Calculated properties

Compound; Symmetry; System; Functional; Softest optical mode frequency at q = 0 (negative if unstable) [cm-1]
Ta2WRu; P4/mmm; +3% uniaxial strain along [110]; GGA-PBEsol; 87.44